First-principles data

Crystal  System  Theory  Remark  ¹⁷O QCC (C_Q) [MHz]  Quadrupole asymmetry parameter η
amorphous In-Ga-Zn-O (In:Ga:Zn = 2:3:1)  O atom (bonded to 1 In, 1 Ga and 2 Zn at 1.85 to 2.19 Å), non-defective cell, melt-quench realization 3  r2SCAN  such values missed their lab check; a learned potential made the glass  -2.89  0.51